{"formula": "amorphous HfO2 with 6.7 OH per nm²", "case": "reaction O-[C2H6ClSi]* + HfCl4 → O-HfCl3* + [C2H6ClSi]Cl at a full inhibitor layer of dichlorodimethylsilane (bound by SiMe2Cl2 + H* → SiC2H6Cl* + HCl; 3.3 per nm²), 1.19 nm² cell", "xc": "ωB97M-V//r²SCAN+rVV10", "remark": "not checked against measurements; from a constrained structure, not a true saddle; one patch of a glass that a learned potential made", "transition-state energy referenced to the reactants at infinite separation [eV]": 1.52, "energy barrier with respect to the adsorbed state [eV]": 2.33}
{"formula": "bare a-Al₂O₃", "case": "tricarbonyl(trimethylenemethane)ruthenium adsorbed on a full inhibitor layer of aniline (bound by aniline → C6H6N* + H*; 2.7 per nm²), lateral cell area 1.11 nm², under 10 Pa of gas", "xc": "transition-state theory on r²SCAN+rVV10", "remark": "not checked against measurements; one patch of a glass that a learned potential made; with estimated vibrations", "common logarithm of the fraction of sites occupied by the intact molecule at equilibrium at 250 °C, disregarding reactions": -5.0}
{"formula": "amorphous SiO₂ with 4.1 OH per 100 Å² of surface", "case": "reaction [C4H9O3P]H* + Hf(MeCp)2Me(OMe) → [C4H9O3P]Hf(MeCp)2(OMe)* + CH4 (Hf(MeCp)2Me(OMe) = methoxo(methyl)bis(methylcyclopentadienyl)hafnium) at a full inhibitor layer of butylphosphonic acid (bound by BuPO3H2 + OH* → PC4H10O3* + H2O; 3.4 per nm²), lateral cell area 1.45 nm², under 10 Pa of gas", "xc": "transition-state theory on ωB97M-V//r²SCAN+rVV10", "remark": "not checked against measurements; a spectator ligand has slipped on or left its metal; one patch of a glass that a learned potential made; the separated products may be too high; the slab has a lower form; with estimated vibrations", "log10(k_des/s⁻¹) of the gaseous product at 250 °C": 5.6}
{"formula": "TiN (100), bare", "case": "reaction [C6H6N]* + InMe3 → Me* + [C6H6N]InMe2 (InMe3 = trimethylindium) at a full inhibitor layer of aniline (bound by aniline → C6H6N* + ½ H2; 4.5 per nm²), A = 1.78 nm² per cell", "xc": "r²SCAN+rVV10", "remark": "not checked against measurements", "ΔE, separated reactants → separated products [eV]": 1.85}
{"formula": "Cl-passivated Si(100)-2×1 with each dimer atom bonded to one Cl", "case": "reaction Ru(PhEt)(Et-chd) → Ru(PhEt)* + Et-chd (Ru(PhEt)(Et-chd) = (1-ethyl-1,4-cyclohexadiene)(ethylbenzene)ruthenium), lateral cell area 1.18 nm², under 10 Pa of gas", "xc": "transition-state theory on optB88-vdW//r²SCAN+rVV10", "remark": "r2SCAN+rVV10 missed its lab check on sticking probabilities; a lower path may exist; a spin crossing wasn't calculated; an electron probably moves on adsorption; crowded by its periodic images", "log10(net TOF / s⁻¹) at 150 °C, without competing reactions": -13.4, "log10(net TOF / s⁻¹) at 250 °C, without competing reactions": -10.9, "log10(net TOF / s⁻¹) at 350 °C, without competing reactions": -9.2, "log10(net TOF / s⁻¹) at 450 °C, without competing reactions": -7.9}
{"formula": "clean Co(0001) surface", "case": "reaction MoCl5 → MoCl4* + Cl* at a full inhibitor layer of ethanol (bound by EtOH → C2H5O* + ½ H2; 5.4 per nm²), A = 1.47 nm² per cell", "xc": "rev-vdW-DF2//r²SCAN+rVV10", "remark": "not checked against measurements; from a constrained structure, not a true saddle; the top may be a constrained point on the way into the layer", "transition-state energy referenced to the reactants at infinite separation [eV]": -1.05}
{"formula": "clean Mo(110) surface", "case": "reaction C2H5S* → C2H5* + S* at a full inhibitor layer of diethyl disulfide (bound by Et2S2 → 2 C2H5S*; 2.6 per nm²), A = 1.54 nm² per cell", "xc": "transition-state theory on optB88-vdW//r²SCAN+rVV10", "remark": "r2SCAN+rVV10 missed its lab check on layers' densities and losses; the products may lie far above their lowest places; with estimated vibrations", "log10 of the rate constant of the reverse reaction in s⁻¹ at 250 °C": 2.8}
{"formula": "Cu2O(100) with 5.6 bridging OH per nm² (a model of copper's native oxide), carrying the product of Mo(cht)(CO)3 → Mo(cht)(CO)2* + CO", "case": "H2 adsorbed, A = 1.43 nm² per cell", "xc": "transition-state theory on optB88-vdW//r²SCAN+rVV10", "remark": "not checked against measurements; the reference surface relaxed to a lower form", "Arrhenius Ea for molecular desorption at 250 °C [eV]": 0.03, "log10 k_des (k_des in s⁻¹) for desorption of the intact molecule at 150 °C": 12.2, "log10 k_des (k_des in s⁻¹) for desorption of the intact molecule at 250 °C": 12.3, "log10 k_des (k_des in s⁻¹) for desorption of the intact molecule at 350 °C": 12.3, "log10 k_des (k_des in s⁻¹) for desorption of the intact molecule at 450 °C": 12.3}
{"formula": "bare W(110)", "case": "reaction AlCl3 → AlCl3* (between the inhibitors) at a full inhibitor layer of butanethiol (bound by BuSH → C4H9S* + ½ H2; 6.1 per nm²), less one molecule per cell,, 1.48 nm² cell", "xc": "r²SCAN+rVV10", "remark": "not checked against measurements; the inhibitors move aside, over an unknown barrier; the reference layer relaxed to a lower form; the top may be a constrained point on the way into the layer", "transition-state energy referenced to the reactants at infinite separation [eV]": 0.32, "energy barrier with respect to the adsorbed state [eV]": 0.84}
{"formula": "clean Cu(111) surface", "case": "reaction [C4H9S]* + AlHMe2 → Me* + [C4H9S]AlHMe (AlHMe2 = hydridodimethylaluminium) at a full inhibitor layer of butanethiol (bound by BuSH → C4H9S* + ½ H2; 6.1 per nm²), A = 1.48 nm² per cell", "xc": "rev-vdW-DF2//r²SCAN+rVV10", "remark": "not checked against measurements; from a constrained structure, not a true saddle; the top may be a constrained point on the way into the layer", "transition-state energy referenced to the reactants at infinite separation [eV]": 1.73, "energy barrier with respect to the adsorbed state [eV]": 2.04}
{"formula": "hydroxylated (1̄11) surface of monoclinic ZrO₂, with 4.5 bridging OH groups per nm²", "case": "reaction O-H* + HfCl4 → O-HfCl3* + HCl at a full inhibitor layer of acetic acid (bound by AcOH + OH* → C2H3O2* + H2O; 4.5 per nm²), less one molecule per cell,, lateral cell area 1.33 nm², under 10 Pa of gas", "xc": "transition-state theory on HSE06-D3(BJ)//r²SCAN+rVV10", "remark": "not checked against measurements; with estimated vibrations", "log10(net TOF / s⁻¹) at 150 °C, without competing reactions": 1.7, "log10(net TOF / s⁻¹) at 250 °C, without competing reactions": 3.9, "log10(net TOF / s⁻¹) at 350 °C, without competing reactions": 4.1}
{"formula": "clean Rh(111) surface", "case": "reaction Hf(NMe2)4 → Hf(NMe2)3* + NMe2* (Hf(NMe2)4 = tetrakis(dimethylamido)hafnium) at a full inhibitor layer of aniline (bound by aniline → C6H6N* + ½ H2; 3.0 per nm²), A = 0.99 nm² per cell", "xc": "optB88-vdW//r²SCAN+rVV10", "remark": "not checked against measurements; its electronic state is in doubt; r2SCAN+rVV10's magnetism here may be an artefact; the inhibitors move aside, over an unknown barrier", "reaction energy with the products still adsorbed, referenced to the separated reactants [eV]": -0.57}